Calculated properties

CsOH·3H2O [P2_1/c] | DD-r2SCANH with spin-orbit coupling | computed band gap: 9.11 eV
AlCu4Zr(211) [F-43m] | r²SCAN | surface energy: 1.70 J/m²
GdGe17Si6O47F [P1] | r²SCAN | density: 3.96 g/cm³ | energy above competing phases: 88 meV/atom | cohesive energy: 5.36 eV/atom
CaBaSiO4 [P3m1] | r2SCAN+U ΔSCF, scaled to measurement (remark: in a strongly distorted host) | estimated energy of Ce³⁺'s lowest 4f-5d absorption: 3.27 eV
SrMn11SeS11 [Cm] | HSE06 (remark: the magnetic order is undecided) | net magnetic moment: 0.21 μB per atom
tolovkite (IrSbS) [P2_13], (211)-oriented surface | r2SCAN+rVV10 (remark: may be polar) | surface energy: 1.83 J/m²
Ir2Os7Mo6N3 [P-62m] | r²SCAN | formation energy: -0.25 eV per atom
CuGeO3(10-10) [P-62m] | r2SCAN+U+rVV10 | surface energy: 0.25 J/m²